PBEsol on HSE06 geometries run on ZB GaAs, gallium-on-arsenic antisite, charge +1, spin 3/2, about Td symmetry, nucleus: As with 4 Ga at 2.45 Å, 6.95 Å from the atom with the most spin, mean of 12 alike (remark: the ground state is unsure) finished: arsenic-75 quadrupolar coupling constant C_Q = 3.73 MHz, spin density integrated over the atom's Voronoi cell = 0.005 electrons